Calculated properties

compound  case  theory  remark  core-level Mo 3d5/2 binding energy (from the Fermi level, calibrated to one measured line) [eV]  core-level Mo 3d5/2 binding-energy shift (relative to the substrate's own line) [eV]  initial-state part of the Mo 3d5/2 shift (relative to the substrate's own line) [eV]  final-state (screening) part of the Mo 3d5/2 shift (relative to the substrate's own line) [eV]
clean Mo(110) surface  surface Mo atom (bonded to 10 Mo, and to 3 C of the adsorbate; 0.1 Å above the adsorbate-free surface's top heavy atom) beside intact adsorbed acetylacetone (enol), surface coverage 0.89 nm⁻²  r2SCAN ΔSCF on r2SCAN+rVV10 geometries  its lab check passed, but had no case like this  227.81  -0.09  -0.01  -0.08